Calculated properties

compound; system; theory; result
second intermediate of Si–Ge bond scission in SiH2(GeH3)–GeH3 (SiGe cluster model) by aqueous HF together with H3O⁺; "3 further explicit waters, etchant at 1 mol/L, its parts already together, associative path; at this point: with the bond broken and a new group on the center"; ωB97M-V/SMD//B3LYP-D4; "Wiberg bond index of the Si–Ge bond to the leaving group 0.08; IAO partial charge of the central Si 0.85 e; charge of the departing Ge atom in the intrinsic atomic orbital basis -0.27 e; Wiberg bond index of the newly formed Si–F bond 0.52"
first intermediate species in the mechanism by which OH⁻ splits the Si–Ge linkage of SiH2(GeH3)–GeH3 (a molecular cluster model of SiGe) in water; "2 further explicit waters, etchant at 1 mol/L, associative path; at this point: adduct"; ωB97M-V/SMD//B3LYP-D4; "Wiberg bond index of the Si–Ge bond to the leaving group 0.95; IAO partial charge of the central Si 0.66 e; charge of the departing Ge atom in the intrinsic atomic orbital basis 0.17 e; Wiberg bond index of the newly formed Si–O bond 0.46"